r2SCAN+rVV10 run on a 2-atom Re cluster on β-Si3N4(10-10) with 4.5 NH2 and 4.5 NH per nm², lowest flat-lying form (remark: may include a change of the surface itself; the flat form isn't level) finished: shortest Re-Re distance within the cluster = 2.12 Å, shortest distance to a surface N atom = 2.23 Å, net Bader charge on the cluster = -0.04 e, net Hirshfeld spin moment on the cluster = 1.7 μB, adhesion energy against the free cluster frozen in this shape (positive if bound) = 2.45 eV